DFT results

Ba₂YIn₂Bi₄ (C2/m)
functional: r2SCAN+rVV10
imaginary part of the interband dielectric function at 0.5 eV: 21
imaginary part of the interband dielectric function at 0.75 eV: 12
imaginary part of the interband dielectric function at 1 eV: 13
imaginary part of the interband dielectric function at 1.25 eV: 15
imaginary part of the interband dielectric function at 1.5 eV: 12
imaginary part of the interband dielectric function at 2 eV: 14

KLaMnWO₆ (P2₁)
functional: r2SCAN+U
absolute value of the nuclear quadrupole coupling constant of lanthanum: 52.5 MHz
highest La NQR frequency: 11.2 MHz
EFG Vzz (Mn): -0.57 ×10²¹ V/m²
Mn quadrupolar asymmetry parameter ηQ: 0.15
absolute value of the nuclear quadrupole coupling constant of manganese: 4.53 MHz
highest Mn NQR frequency: 1.35 MHz